Simulation summary

DFT (PBEsol) predicts that RbNiCl3 (P6_3/mmc, No. 194) has a calculated bandgap of 0.82 eV.

r2SCAN meta-GGA predicts that Ga2AlSb3 (Pm, No. 6) has an a-axis lattice constant of 7.528 Å, a b-axis length of 4.354 Å and a c of 10.65 Å.

MS2 predicts that the Va_Ta^{0} defect (site 1 of 3) in HfTa2C3 (P-3m1, No. 164) (48-atom cell, chemical potentials of the pure elements) (remark: doubtful: it includes the strain energy of another functional's geometry) has a ΔEf of 5.63 eV.

HSE06@PBE predicts that the (001) surface of HfZrO4 (P21) (10.5 Å film) has a calculated min. direct gap of 3.680 eV.

DFT (PBEsol) predicts that the (100) face of Pb4TeSSe2 (I4/mmm, No. 139) (12.3 Å slab) has a surface energy σ of 0.21 J m-2.

PET-OMat-S (machine-learned potential) predicts that the (110) face of Heusler TaRu2Al (6.5 Å slab) has a surface energy σ of 2.63 J m-2.

DFT (PBE) predicts that KNaLa2Ti4O12 (Imm2, No. 44) has an average bond length from Na to its 12 closest atoms of 2.851 Å.

HSE06 hybrid DFT predicts that Hf2TiZrO8 (P-42m, No. 111) (remark: doubtful: it includes the strain energy of another functional's geometry) has an energy of mixing ΔE_mix (reference states: Hf3ZrO8 and Ti3ZrO8, both in space group P-42m) of -34.63 meV atom⁻¹.

DFT (PBE) gives the (001) face of NaCl-type TlBr (16.9 Å slab) a surface energy σ of 0.07 J m-2.

DFT (PBE) gives AlIn3Ga4As8 (P3m1) a density of 5.021 g/cm³, a mean NN distance of 2.517 Å, an a-axis lattice constant of 8.333 Å, a c of 6.872 Å, an average bond length from In to its 4 closest atoms of 2.637 Å and an average bond length from Al to its 4 closest atoms of 2.482 Å.

DFT (PBEsol) predicts that the (11-20) face of WC-type MoC (10.1 Å slab) has a D(E) averaged from about 0.2 eV below to about 0.2 eV above EF of 0.442 states/eV per atom.

r2SCAN meta-GGA gives the (11-20) surface of GaBN2 (P3m1) (8.6 Å film) a surface energy σ of 0.58 J m-2.

DFT (PBE) predicts that the (11-20) surface of Mg2CdZn2S5 (R3m) (3.9 Å film) has a CBM depth below vacuum of 3.50 eV.

AM05 predicts that ThCoSn (P-62m) has a D(E) averaged from about 0.4 eV below to about 0.4 eV above EF of 0.560 states/eV per atom.

DFT (PBEsol) gives CuAl2 (Cmmm) an a-axis lattice constant of 3.884 Å, a b-axis length of 11.63 Å and a c of 3.790 Å.

DFT (PBEsol) predicts that the B_Si defect (site 2 of 4) in ordered Ge0.2Si0.8 (C2/m, No. 12) (on 1 of 24 sublattice sites) has an a-axis lattice constant of 6.652 Å, a b-axis length of 3.840 Å, a c of 15.86 Å, an average bond length at the dopant site (4 nearest neighbors) of 2.098 Å and a relative variation of the volume per atom of -2.836 %.

DFT (PBE) predicts that the (0001) surface of C40 TaSi2 (P6222) (10.9 Å film) has a D(E) averaged from about 0.2 eV below to about 0.2 eV above EF of 0.701 states/eV per atom.

DFT (PBE) predicts that the (11-20) surface of CaGa2GeTe (P63mc) (8.5 Å film) has a mean NN distance of 2.689 Å, a slab thickness between the outermost nuclei of 7.189 Å and a shortest nearest-neighbor distance of 2.380 Å.

DFT (PBE) gives the (10-10) surface of YTaC2 (R-3m) (5.6 Å film) a calculated bandgap of 0.00 eV.

optB88-vdW gives the Va_Te^{0} defect in TaWS3Te (P3m1, No. 156) (supercell size: 24 atoms) a D(E) averaged from about 0.4 eV below to about 0.4 eV above EF of 0.398 states/eV per atom.

r2SCAN meta-GGA predicts that the Va_Ru^{0} defect in B20 RuSi (32-atom simulation cell, Si-rich chemical potentials) (remark: doubtful: it includes the strain energy of another functional's geometry) has a ΔEf of 0.13 eV.

revPBE predicts that the Au_Ag defect (site 1 of 2) in Ag3Cu3Sn2 (Pmm2, No. 25) (doped with 16.7% gold) has a D(E) averaged from about 0.4 eV below to about 0.4 eV above EF of 0.275 states/eV per atom.

DFT (PBEsol) gives the (100) surface of InGaN2 (Pmn21) (8.5 Å film) a CBM depth below vacuum of 4.79 eV.

DFT (PBEsol) predicts that the (001) face of CoNi (Pmmn, No. 59) (8.5 Å slab) has a D(E) averaged from about 0.2 eV below to about 0.2 eV above EF of 1.301 states/eV per atom, a spin polarization ratio near the Fermi energy of -78.10 % and a highest spin moment of any atom of 1.949 μ_B.

DFT (PBEsol) predicts that Pb substituting for In in InSc3O6 (R3) (1 in 4) has an a-axis lattice constant of 5.395 Å, a c of 14.32 Å, an average bond length at the dopant site (6 nearest neighbors) of 2.341 Å and a relative variation of the volume per atom of 1.272 %.

r2SCAN meta-GGA gives the (010) face of TaW2Mo (Cmm2, No. 35) (11.3 Å slab) a D(E) averaged from about 0.2 eV below to about 0.2 eV above EF of 0.604 states/eV per atom.

RPBE predicts that the Va_S^{0} defect in TaSTe (I-4m2, No. 119) (supercell size: 24 atoms) (remark: doubtful) has a D(E) averaged from about 0.4 eV below to about 0.4 eV above EF of 0.645 states/eV per atom.

optB86b-vdW predicts that the (001) face of fcc Ir (Fm-3m, No. 225) (7.7 Å slab) has a D(E) averaged from about 0.2 eV below to about 0.2 eV above EF of 1.469 states/eV per atom.

DFT-LDA gives a sheet of WSTe (R3m) (1 layer) (remark: doubtful) a CBM depth below vacuum of 4.64 eV.

DFT (PBE) predicts that the P_C defect (next to 4 Si) in SnSi3C2Ge2 (R3m, No. 160) (doped with 25% phosphorus) has a D(E) averaged from about 0.4 eV below to about 0.4 eV above EF of 0.168 states/eV per atom.

revPBE+D3(BJ) gives the (100) surface of Cd2ZnTe3 (I-4m2) (9.0 Å film) a CBM depth below vacuum of 3.27 eV.

PET-OMAD-S (machine-learned potential) gives Mg2Zn4S3Te3 (Cm) a V/N of 24.8 Å^3/atom.